Computed values

| Compound | Space group | Case | Functional | Remark | Result |
|---|---|---|---|---|---|
| Si2N2O | Cmc21 | B on Si's site next to N on O's site, in its lowest form at each charge | DD-r2SCAN | the supercell may bias an open shell's anisotropy; not checked against measurements | lowest eigenvalue of the elastic dipole tensor in charge state 0 (positive for lattice expansion) -6.4 eV; intermediate eigenvalue of the elastic dipole tensor in charge state 0 (positive for lattice expansion) -4.5 eV; largest eigenvalue of the defect force-dipole tensor at charge 0 (positive when the defect expands the lattice) -3.6 eV |
| θ-Al2O3 | - | Hf_{Al}–Hf_{Al} complex, charge +1, spin 1/2, on the Al site with 6 O at a mean 1.93 Å and the Al site with 6 O at a mean 1.93 Å, about Cs symmetry, nucleus: O with 1 Al at 1.74 Å and 2 Hf at 2.07 Å, 2.07 Å from the atom with the most spin | r2SCAN on HSE06 geometries | in a test radical the isotropic part was over 25% off the all-electron value | isotropic hyperfine parameter a for ¹⁷O -4.28 MHz; anisotropic part b of the ¹⁷O hyperfine interaction (A∥ = a_iso + 2b) -8.28 MHz |
| bare Ru(0001) | - | band of the C-C stretch of CH3 bonded to C (the lower in wavenumber of 2 such; one mode per cell) at the reacting site after the step AlMe2(OiPr) → AlMe(OiPr)* + Me*, 1.0 nm² cell | rev-vdW-DF2 | such values missed their lab check in r2SCAN+rVV10; the product may have lower forms | harmonic frequency 820 cm-1 |
| RuSi | Pm-3m | Sn migration by the vacancy mechanism, starting from Sn on Ru's site and a vacancy of Ru, whose lowest pair has Sn moved to Si's site | RPBE on r2SCAN geometries | the same calculation in r2SCAN missed its lab check; may not be converged with the cell's size; an upper bound | activation energy for diffusion with a frozen-in vacancy concentration 2.53 eV |
| a single Mn adatom on Pt(111) under 3% of biaxial tension | - | - | transition-state theory on RPBE with PBEsol's prefactor | not checked against measurements | per-path rate constant for hopping in the lowest-barrier direction at 25 °C 1.3e+10 s⁻¹; per-path rate constant for hopping in the lowest-barrier direction at 100 °C 3.8e+10 s⁻¹; per-path rate constant for hopping in the lowest-barrier direction at 250 °C 1.3e+11 s⁻¹ |
| SiHCl3* → SiCl3* + H*, Co/Si-terminated CoSi(100), 0.6 iPr-dad nm⁻² precoverage | - | 1.56 nm² cell, iPr-dad: 1,4-diisopropyl-1,4-diazabutadiene | rev-vdW-DF2 | - | r(Si···H) of the scissile bond in the transition structure 2.66 angstrom; imaginary frequency of the transition state (magnitude, rigid slab) 474 cm-1; total net Bader charge of the adsorbed species in the TS geometry -0.57 e; ΔE_ZPE‡ for the forward reaction -0.06 eV |
| Ni2Al3 | P-3m1, trigonal | vacancy-mediated Be diffusion, on the Ni sublattice, in a pair with one Ni vacancy | optB86b-vdW on r2SCAN geometries | not checked against measurements | solute–vacancy binding enthalpy at 0 K (positive when the pair is bound) 0.04 eV |
| bare TiN(100) | - | surface Ti atom (bonded to 5 N and H; 0.1 Å below the adsorbate-free surface's top heavy atom; one of 3 alike) beside the adsorbed product of the step SiH3(NSi2H6) → SiH3* + NSi2H6*, coverage 0.86 per nm² | PBEsol ΔSCF on r2SCAN+rVV10 geometries | its lab check passed, but had no case like this; the program warned about the relaxation's electronic state; its calibration, in a metal, may not carry over; the product may have lower forms | BE(Ti 2p3/2) relative to the Fermi edge with single-line experimental calibration 454.76 eV |
| aqueous conversion of [LaBr(H2O)7]²⁺ (square antiprismatic, singlet) to [LaBr(H2O)9]²⁺ (bicapped square antiprismatic, singlet) | - | atom balance closed with H2O(liq) | r2SCAN-D4/SMD//B3LYP-D4 with no outer waters | not checked against measurements | ΔG° at 25 °C 12.0 kJ/mol |
| rhombohedral LaAlO3 | R-3c, rhombohedral | Sr_{La}–Si_{Al} complex, charge 0, atom: O with 1 Si at 1.81 Å, 1 Al at 2.00 Å, 3 La at 2.53 to 2.69 Å and 1 Sr at 2.86 Å, 1.8 Å from the defect | HSE06 ΔSCF on r2SCAN geometries | such values missed their lab check | O 1s binding energy shift with respect to the pristine bulk 0.35 eV |
| wurtzite AlN | P63mc | Be on Al's site next to Ti on Al's site, charge -1, spin 1/2, about Cs symmetry, nucleus: Al with 4 N at 1.85 to 1.90 Å, 3.22 Å from the atom with the most spin, mean of 2 alike | DD-PBE0 on HSE06 geometries | the isotropic part lacks core polarization | ²⁷Al isotropic hyperfine coupling constant 8.70 MHz; ²⁷Al anisotropic hyperfine constant b (A∥ = a + 2b) 0.86 MHz |
| amorphous GeS2 network | - | one Cl2 molecule, static geometry at the minimum-energy site of one simulation cell, centre 3.49 Å from the closest atom of the guest-free glass, closest contact Cl···S = 2.54 Å | r2SCAN+rVV10 | a learned potential made the glass; for the intact gas, which may also react with the glass | total Bader charge of the molecule -0.29 e; internuclear distance of the molecule's bond 2.153 angstrom; maximum atomic displacement of the glass 0.22 angstrom; glass strain energy 0.10 eV |